First-principles data

- Cu$_2$SnO$_3$ (#2): DFT-r2SCAN shear modulus G 25 GPa, modulus of elasticity 68 GPa
- HgAl$_2$GeSb$_4$ (#121), temperature: 300: DFT-r2SCAN lattice thermal conductivity along [001] at room temperature obtained by solving the BTE with r2SCAN force constants 4.17 W/m-K
- tetragonal SmPd5Ag2 (I4/mmm): DFT-r2SCAN mass per unit volume 11.02 g/cm3, signed distance to the hull of all other phases (positive above) 11 meV per atom, density of states at the Fermi energy 0.27 per eV per atom
- Na2O (Fm-3m), temperature: 300, grain: 20: DFT-HSE06 lattice thermal conductivity along the most conductive direction at room temperature from the Boltzmann transport equation with HSE06 9.18 W/m-K, orientation-averaged phonon thermal conductivity at room temperature excluding phonon-isotope scattering (BTE with the HSE06 hybrid functional) 9.19 W/m-K, relative contribution of four-phonon processes to the scattering of heat-carrying modes at room temperature, from the Boltzmann transport equation with HSE06 12.3 %, phonon mean-free-path at a normalised accumulated thermal conductivity of 0.5 at room temperature (Peierls–Boltzmann equation, HSE06) 16.5 nm, 300 K lattice thermal conductivity (LTC) along a from the Peierls–Boltzmann equation using HSE06 9.18 W/m-K, bb component of the lattice thermal conductivity tensor at room temperature (BTE with HSE06 force constants) 9.18 W/m-K
- pyrite-type copper diselenide: isotropic Eliashberg theory in r²SCAN r2SCAN-based isotropic Migdal–Eliashberg critical temperature corrected for spin-orbit interaction where applicable 2.0 K
- CaCo$_4$ (001) surface (#139): DFT-r2SCAN vacuum work function 2.78 eV
- GdAl(BO$_3$)$_2$ (#72): DFT-HSE06 computed band-gap energy 6.33 eV
- HfNi$_2$Zn (#225): Meep, on r²SCAN WGP extinction ratio at 365 nm 31.0 dB, TM transmittance of the wire-grid polarizer at 365 nm 65 %